Simulation summary

DFT (r2SCAN) run on HgCeSbO [P4/nmm] finished: magnitude of the spin contribution to the cerium magnetic moment in the presence of SOC = 0.92 μ_B, total spin magnetic moment with spin-orbit coupling = 0.99 μB per formula unit
DFT (r2SCAN) run on PaSc₃Li₄S₈ [R3̄m] finished: magnitude of the spin contribution to the protactinium magnetic moment in the presence of SOC = 0.80 μ_B
DFT (r2SCAN) run on La2FeIr3P4 [P-4m2] finished: magnitude of the spin contribution to the iron magnetic moment in the presence of SOC = 2.68 μ_B
r2SCAN+U run on CsPuF5 [C2/c] finished: magnitude of the spin contribution to the plutonium magnetic moment in the presence of SOC = 3.30 μ_B, total spin magnetic moment with spin-orbit coupling = 3.85 μB per formula unit
r2SCAN+rVV10 run on ULi₂I₆ [P3̄1m] finished: magnitude of the spin contribution to the uranium magnetic moment in the presence of SOC = 1.93 μ_B
DFT (r2SCAN) run on NiGaCm3S7 [P63] finished: magnitude of the spin contribution to the nickel magnetic moment in the presence of SOC = 1.37 μ_B, Cm-site μ_spin magnitude (incl. SO coupling) = 6.54 μ_B
DFT (r2SCAN) run on Pt₆Co₇ [R3̄m] finished: magnitude of the spin contribution to the cobalt magnetic moment in the presence of SOC = 2.12 μ_B, total spin magnetic moment with spin-orbit coupling = 15.99 μB per formula unit
DFT (r2SCAN) run on AuLi₂K₃F₉ [C2/m] finished: magnitude of the spin contribution to the gold magnetic moment in the presence of SOC = 0.40 μ_B
DFT (r2SCAN) run on Pt₃Pd₄Ni [I4/mmm] finished: magnitude of the spin contribution to the nickel magnetic moment in the presence of SOC = 1.21 μ_B, magnitude of the spin contribution to the palladium magnetic moment in the presence of SOC = 0.21 μ_B, total spin magnetic moment with spin-orbit coupling = 2.44 μB per formula unit
r2SCAN+rVV10 run on NpAcTl₂Se₄ [P2/m] finished: magnitude of the spin contribution to the neptunium magnetic moment in the presence of SOC = 3.59 μ_B
DFT (r2SCAN) run on TaEu₂LaO₆ [C2/m] finished: magnitude of the spin contribution to the europium magnetic moment in the presence of SOC = 6.67 μ_B, total spin magnetic moment with spin-orbit coupling = 13.96 μB per formula unit
r2SCAN+U+rVV10 run on MnCaRbI₅ [C2/c] finished: magnitude of the spin contribution to the manganese magnetic moment in the presence of SOC = 4.52 μ_B